Calculated properties

Crystal & Symmetry & System & Method & Remark & Result \\
\hline
FeNi₃S₄ & P4̄3m, #215 & - & PET-OMat-S (machine-learned potential) & without LO-TO splitting & highest-frequency Γ mode without LO–TO splitting 376 cm^-1 \\
C₁₁H₈BrN₃O & P1̄, #2 & pressure: 1 GPa & rVV10 & doubtful & m_e* 2.70 m_0 \\
PdIn₅ & P4/mmm, #123 & - & PET-OMat-S (machine-learned potential) & - & polycrystalline shear modulus in the Voigt-Reuss-Hill approximation 12.47 GPa; isotropic Young's modulus in the Voigt–Reuss–Hill (VRH) scheme 33.16 GPa; c11 48.02 GPa; c12 25.56 GPa; c13 21.40 GPa; c33 58.55 GPa \\
RbGeCl3 & Amm2 & - & PET-MAD-S 1.6 (machine-learned potential) & - & formation enthalpy -1.5 eV per atom \\
W₂Mo₂Se₃Te₅ & P3m1, #156 & biaxially strained by -4.5% in the (0001) plane & r2SCAN+rVV10 & doubtful: two programs disagree under rev-vdW-DF2 & total energy per atom referenced to zero strain 60.27 meV atom⁻¹ \\
MgV₂B₆ & P6/mmm, #191 & - & r2SCAN meta-GGA & - & K_0 243 GPa \\
Ge₆SiO₈ & F4̄3m, #216 & - & SevenNet-0 (machine-learned potential) & - & frequency of the lowest Γ-point optical mode (negative values denote imaginary frequencies) -127.9 cm^-1 \\
MnFeCoNi5 & Amm2 & - & HSEsol & - & electronic density of states near the Fermi level (within about 0.2 eV) 0.174 states/eV per atom; spin polarization P close to the Fermi level 16.07 %; maximum atom-resolved spin moment 3.828 μ_B \\